With r2SCAN+rVV10, we obtain for a freestanding (111)-oriented monoclinic Hf$_{0.5}$Zr$_{0.5}$O$_2$ (P21/c) thin film with a thickness of 5 cation layers (Hf and Zr alternating plane by plane, 2 surface O swapped for 2 F apiece on each side of a cell of area 49 Å²) (remark: not checked against measurements) a (d_1,2 − d$_{bulk}$)/d$_{bulk}$ for cation planes numbered from the face with higher E$_{vac}$ of 0.3 %, a (d_2,3 − d$_{bulk}$)/d$_{bulk}$ for cation planes numbered from the face with higher E$_{vac}$ of 0.0 %, a (d_3,4 − d$_{bulk}$)/d$_{bulk}$ for cation planes numbered from the face with higher E$_{vac}$ of 0.0 % and a (d_4,5 − d$_{bulk}$)/d$_{bulk}$ for cation planes numbered from the face with higher E$_{vac}$ of 0.6 %.
Calculations on the O-site N dopant in low-density a-InGaZnO$_4$ (5.24 g/cc) (O site, originally CN = 4 with r(Zn–O) = 2.02, 2.04 Å and r(In–O) = 2.22, 2.23 Å) with HSE06 (relaxed in HSE06) (remark: a learned potential made the glass; not checked against measurements, and a related check on crystals missed; one site in one model; includes a lasting rearrangement of the glass) yield a defect correlation energy U_eff of -0.35 eV.
With r2SCAN ΔSCF on r2SCAN+rVV10 geometries, we obtain for a Zr atom (bonded to 4 Cl, and to 2 N of the surface) of intact adsorbed ZrCl4 on bare AlN(10-10) (coverage 1.08 per nm²) (remark: not checked against measurements; less sure for a transition metal in a compound) an initial-state contribution to the Zr 3d5/2 core-level shift relative to Zr bonded to 4 Cl in gas-phase ZrCl$_4$ of -0.34 eV.
With harmonic transition-state theory on r2SCAN+rVV10//rev-vdW-DF2, we obtain for SiH$_3$SiH$_2$SiH$_2$* → SiH$_2$SiH$_2$* + SiH$_3$* on the Si-terminated ZrSi$_2$(021) surface (c < a < b) (remark: the same calculation in rev-vdW-DF2 missed its lab check on barriers) a log10(k$_f$/s⁻¹) at 200 °C of 7.6, a log10(k$_f$/s⁻¹) at 300 °C of 8.5, a log10(k$_f$/s⁻¹) at 400 °C of 9.1 and a base-10 logarithm of the per-site reverse rate constant in s⁻¹ at 300 °C and unit coverages of -6.6.
Calculations on an O atom (bonded to 3 Ga at 1.85 to 1.94 Å) (the lower in coupling of 2 such) in Ga$_2$O$_3$ (amorphous) (quenched, defect-free, sample ID 1) with LAK on r2SCAN geometries (remark: such values missed their lab check; a learned potential made the glass; the sign means little, as η is near 1) yield a NQCC C_Q for ¹⁷O of 3.91 MHz.
Calculations on a P dopant on a N site in wurtzite GaN in P6$_3$mc (charge +1, spin 1/2, about C1 symmetry, nucleus: Ga with 3 N at 1.92 to 1.93 Å and 1 P at 2.23 Å, 2.23 Å from the atom with the most spin) with HSE06 hybrid DFT (remark: the isotropic part lacks core polarization) yield a ⁶⁹Ga isotropic hyperfine coupling of -53.5 MHz and an axial hyperfine coupling constant b of ⁶⁹Ga (with A∥ = a + 2b) of 1.24 MHz.
With r2SCAN meta-GGA, we obtain for an In atom (bonded to 6 O at 2.11 to 2.39 Å) in amorphous oxide with a metal composition of In:Ga:Zn = 5:1:3 (quenched, defect-free, sample ID 4) (remark: such values missed their lab check, which had only other elements; a learned potential made the glass) a nuclear quadrupole interaction constant C_Q(¹¹⁵In) of -96 MHz and an EFG asymmetry parameter η of 0.55.
With transition-state theory on rev-vdW-DF2//r2SCAN+rVV10, we obtain for aniline adsorbed on Si(100)-(2×1):NH$_2$,H (one pair per dimer, NH$_2$ confined to one side of the dimer row) (in-plane cell area 1.18 nm², pressure of the gas 10 Pa) (remark: not checked against measurements) a log10(equilibrium coverage) of the molecularly adsorbed species at 250 °C, as a fraction of sites and with reactions neglected of -7.4.
Calculations on Ru(10-15) with adsorbed CH$_3$C(CH)CHC(C)CH$_2$ with rev-vdW-DF2 yield a sum of net atomic Bader charges over the adsorbate of -1.01 e, a ΔWF on adsorption, 1.35 nm² per adsorbate of -0.49 eV and a largest harmonic frequency of the adsorbed species of 3094 cm^-1.
Calculations on an O atom (bonded to 2 Al at 1.82 to 1.83 Å and 1 Ga at 1.90 Å; 0.9 Å into the amorphous Al2SiO5 from the interface at the Ga face (0001) of GaN) in a stack of Al2SiO5 on GaN(0001) with HSE06 ΔSCF (remark: atoms' shifts narrowly missed their lab check; one small model of the interface) yield a core-level shift (CLS) of O 1s from its mean binding energy at interior sites of the amorphous Al$_2$SiO$_5$ of -0.43 eV.
With PBE0-D3(BJ)//ωB97X-D3(BJ), we obtain for the loss of F⁻ from InF$_2$(NH$_2$) on gas-phase electron attachment to leave neutral InF(NH$_2$) (remark: not checked against measurements) a thermochemical threshold at 0 K of 1.23 eV.
With harmonic transition-state theory on optB88-vdW//rev-vdW-DF2, we obtain for the reaction MoBr4* → MoBr3* + Br* on Mo(321) (remark: the same calculation in rev-vdW-DF2 missed its lab check on barriers; it probably has a faster way to split; further bonds break past the saddle) a log10(k$_f$/s⁻¹) at 200 °C of 11.9, a log10(k$_f$/s⁻¹) at 300 °C of 12.0, a log10(k$_f$/s⁻¹) at 400 °C of 12.1, a base-10 logarithm of the per-site reverse rate constant in s⁻¹ at 300 °C and unit coverages of 9.0 and a log₁₀ of the surface reaction probability per collision from the gas phase at 300 °C of 0.0.
Calculations on the fourth transition state in the aqueous cleavage of the Ge-O bond of GeF3-OSiH3 (a cluster model of SiGe's oxide) by F⁻ (3 further explicit waters, etchant at 1 mol/L, associative path; at this point: Ge-O breaks) with B3LYP-D4/C-PCM yield a Ge–O(leaving group) distance of 3.066 angstrom and an imaginary frequency magnitude of 64 cm^-1.
Calculations on bulk Ge (Fd-3m) containing Bi_Ge defects at a site fraction of 0.781% (3.4×10²⁰ cm⁻³) (periodic arrangement of neutral dopant atoms, undoped bulk r2SCAN cell dimensions, without spin-orbit coupling, E$_{CBM}$ evaluated at L) with LAK on r2SCAN geometries (remark: the same calculation in HSE06 missed its lab check) yield a calculated Δ(E$_C$ − E$_V$) of the pristine host with the same density n of jellium-compensated electrons of -0.004 eV.
Calculations on an In atom (bonded to 5 O; 2.45 Å from the defect) at an O vacancy holding one H (charge +1; as H on metal; the missing O was bonded to 3 In; nearest metals In at 2.0 Å, In at 2.1 Å, In at 2.5 Å, Ga at 3.2 Å and In at 3.5 Å) in amorphous In-Ga-O with In:Ga = 1:1 with r2SCAN meta-GGA (remark: not checked against measurements; a learned potential made the glass; without the cell's charged background, about 0.2 eV higher per unit of positive charge; with the core hole its sign may differ) yield an initial-state ΔBE(In 1s) vs. the In mean in the defect-free film of 0.84 eV and an initial-state In 1s core-level shift (CLS) from the same atom's binding energy in the pristine structure of 0.59 eV.
With r2SCAN+rVV10, we obtain for polar orthorhombic (Pca21) ZrO2 with Ta on 12.5% of the cation sites and compensating vacancies on 3.12% of the cation sites (stress-free, one quasi-random Zr27Ta4O64 cell, uniform polarization reversal through the tetragonal structure) a mean distance moved by the anions relative to the cations of 0.588 angstrom and a path-averaged Z* per anion of -1.96 e.
With HSE06 hybrid DFT, we obtain for missing O atom near the interface of amorphous HfO$_2$ with amorphous InGaZnO$_4$ (d = 1.4 Å from interface 1 into a-InGaZnO$_4$, first shell 1 Ga / 2 Zn) (remark: one site in one model; the carrier is trapped on other atoms nearby) an integrated spin density in charge state 0 of 0.00 Bohr magnetons and a d$_{min}$(Ga-Zn) across the vacancy, q = 0 of 3.74 angstrom.
Calculations on La-doped m-Hf$_{0.5}$Zr$_{0.5}$O$_2$ (P21/c), 12.5 cat% La, with 3.12% compensating O vacancies (coherent with the (001) plane of the polar phase at +2% biaxial strain, in its own most stable orientation, one SQS supercell (Hf$_{14}$Zr$_{14}$La$_4$O$_{62}$)) with r2SCAN+rVV10 yield an effective coordination number (ECN) of La of 6.5, a mean bond length of lanthanum atoms of 2.394 angstrom, an effective coordination number (ECN) of Hf of 6.4, a mean bond length of hafnium atoms of 2.122 angstrom, an effective coordination number (ECN) of Zr of 6.5 and a mean bond length of zirconium atoms of 2.139 angstrom.
Calculations on Pca2₁ ZrO$_2$ with Y on 6.25% and Nb on 6.25% of the cation sites ((001)-oriented film at -2% epitaxial strain, biaxial, one Zr$_{28}$Y$_2$Nb$_2$O$_{64}$ special quasirandom structure, uniform switching through the t-phase) with HSE06 on r2SCAN+rVV10 geometries (remark: not checked against measurements) yield an energy barrier for polarization reversal of 32.1 meV per formula unit.
Calculations on gaseous Se(NH2) (name: amidoselenium) with ωB97X-D3(BJ) yield a Se Hirshfeld charge of -0.05 e, a total Hirshfeld charge of the coordinated NH2 group of 0.05 e, an unpaired spin population on selenium from Hirshfeld analysis of 0.74 and a sum of Hirshfeld atomic spin populations over the amido ligand of 0.26.
Calculations on polar orthorhombic (Pca21) HfO2 with Sr on 3.12% of the cation sites and compensating vacancies on 1.56% of the O sites ((001) film at +2% biaxial strain, one quasi-random Hf31SrO63 cell, single domain, axis 1 the long one and 3 along the polarization as counted from fluorite) with DFT (PBEsol) (remark: not checked against measurements) yield a substrate-clamped piezoelectric constant d$_{33}$,f in the out-of-plane direction of -6.06 pm/V.
With HSE06 hybrid DFT, we obtain for a vacancy of O next to interstitial H in hexagonal La2O3 in P-3m1 (in its lowest form at each charge) (remark: the spin is unsure; the supercell may bias an open shell's anisotropy; not checked against measurements) a gradient of formation energy against tensile biaxial strain, (001) plane, charge -2, p-type limit (E$_F$ at VBM) of -117 meV/% and a rate of change of formation energy with axial tensile strain, stress applied along [100] only, charge -2, electron chemical potential at the valence band maximum of -20 meV/%.
Calculations on adsorbed Se* on the (111) facet of cubic Cu in Fm-3m (close-packed A step (square microfacet), unreconstructed vicinal (557) surface, terrace width 12.4 Å, one Se per 7.6 Å of step length) with r2SCAN+rVV10 on rescaled PBEsol geometries (remark: not checked against measurements) yield an energetic preference for the best step site over the best terrace site (positive for accumulation at steps) of 0.52 eV, a shift in step-edge energy per unit length for terrace-to-step transfer of selenium of -69 meV/Å, a log10 enrichment factor of the preferred step site over the preferred terrace site from dilute-limit Boltzmann statistics at 25 °C of 8.9, a log10 enrichment factor of the preferred step site over the preferred terrace site from dilute-limit Boltzmann statistics at 200 °C of 5.6 and a log10 enrichment factor of the preferred step site over the preferred terrace site from dilute-limit Boltzmann statistics at 400 °C of 3.9.
With ωB97X-D3(BJ), we obtain for gaseous YCl2(OEt)⁺ (doublet, cation of: dichloro(ethoxo)yttrium) a center–ligand internuclear distance R(Y–Cl) of 2.376 angstrom, an interatomic distance d(Y-O) of 2.246 angstrom, a Cl–Y–Cl angle of 117 degrees and a Cl–Y–O angle of 101 degrees.
Calculations on EtCp-covered CoSi$_2$(110) with Co/Si termination (slab cell with a surface area of 1.62 nm²) with rev-vdW-DF2 yield a work function Φ at 0.6 nm⁻² of 4.53 eV, a Bader net charge per adsorbed species (mean) at 0.6/nm² of -0.57 e, a work function Φ at 1.2 nm⁻² of 3.95 eV, a Bader net charge per adsorbed species (mean) at 1.2/nm² of -1.15 e, a work function Φ at 1.9 nm⁻² of 3.67 eV and a Bader net charge per adsorbed species (mean) at 1.9/nm² of -1.22 e.
With r2SCAN+rVV10, we obtain for the reaction Sn* + 2 Al(CH3)3(g) → [2 Al in Sn's place, with 2 CH3 adsorbed]* + Sn(CH3)4(g) at a top Sn atom (originally bonded to 5 O) on bare rutile-phase SnO$_2$(110) slab (1.29 nm² slab cell) (remark: not checked against measurements; a state may be metastable; sensitive to the slab's thickness) a conversion-step reaction energy (negative = exothermic) of -7.77 eV.
Calculations on MoO$_2$I$_2$ adsorbed on the Si-terminated Mo$_3$Si(110) surface with detailed balance with unit sticking on optB88-vdW//rev-vdW-DF2 (remark: the same calculation in rev-vdW-DF2 missed its lab check on binding energies) yield a log10 of the desorption rate constant in s⁻¹ at 200 °C of -21.4, a log10 of the desorption rate constant in s⁻¹ at 300 °C of -14.4 and a log10 of the desorption rate constant in s⁻¹ at 400 °C of -9.5.
With LAK on r2SCAN geometries, we obtain for an O atom (bonded to 4 Zn; 3.77 Å from the defect) at interstitial H (charge -1; as H on metal; nearest metals Zn at 1.7 Å, Zn at 1.8 Å, In at 2.7 Å, Zn at 2.7 Å and Zn at 2.9 Å) in amorphous In-Zn-O with In:Zn = 1:3 (remark: such values missed their lab check; a learned potential made the glass; usually not the lowest form at this charge) a NQCC C_Q for ¹⁷O of 2.00 MHz.
Calculations on gaseous Mo(C2H4)(CO)4 (name: tetracarbonyl(ethylene)molybdenum) with ωB97M-V//ωB97X-D3(BJ) yield a Mo 4d character of the orbital vacated on vertical ionization of 64 %, an O 2p character of the orbital vacated on vertical ionization of 18 %, a C 2p character of the orbital vacated on vertical ionization of 14 % and a root-mean-square radius of the orbital emptied on vertical ionisation of 1.8 angstrom.
Calculations on SiH$_3$N(C(CH$_3$)(NCH(CH$_3$)$_2$))(CH(CH$_3$)$_2$)* → iPr-amd* + SiH$_3$* on Co(0001) (iPr-amd: N,N'-diisopropylacetamidinate) with harmonic transition-state theory on optB88-vdW//rev-vdW-DF2 (remark: the same calculation in rev-vdW-DF2 missed its lab check on barriers; the path may rise further; it probably has a faster way to split; only an estimate, as no saddle converged; further bonds break past the saddle) yield a log10(k$_f$/s⁻¹) at 200 °C of 7.9, a log10(k$_f$/s⁻¹) at 300 °C of 8.4, a log10(k$_f$/s⁻¹) at 400 °C of 8.8, a base-10 logarithm of the per-site reverse rate constant in s⁻¹ at 300 °C and unit coverages of -7.5 and a log₁₀ of the surface reaction probability per collision from the gas phase at 300 °C of -3.2.
With PBEsol on HSE06 geometries, we obtain for an O vacancy with added 2 H (charge +4; 1.2 Å into the amorphous InGaZn4O7 from the interface; nearest its centre are O at 1.4 Å, H at 1.7 Å and Zn at 2.0 Å) in a stack of amorphous HfO2 on amorphous InGaZn4O7 (remark: atoms' shifts narrowly missed their lab check; one small model of the interface; includes a wider rearrangement of the stack; the passivant doesn't stay bonded at the defect) an initial-state shift in the 2p binding energy of one zinc atom caused by the defect centered 3.5 Å away of 0.67 eV, an initial-state shift in the 2p binding energy of one zinc atom caused by the defect centered 3.7 Å away of 1.07 eV, an initial-state shift in the 1s binding energy of one oxygen atom caused by the defect centered 3.7 Å away of 0.66 eV, an initial-state shift in the 1s binding energy of one oxygen atom caused by the defect centered 3.8 Å away of 0.51 eV, an initial-state shift in the 2p binding energy of one zinc atom caused by the defect centered 4.1 Å away of 0.54 eV and an initial-state shift in the 1s binding energy of one oxygen atom caused by the defect centered 4.4 Å away of 0.68 eV.
Calculations on the gas-phase dissociation TaEtCl3⁺ (rearranged) → TaEtCl2 + Cl⁺ with ωB97M-V//ωB97X-D3(BJ) (remark: not checked against measurements; a ground state's spin is unsure) yield an E$_{diss}$ at 0 K of 10.94 eV.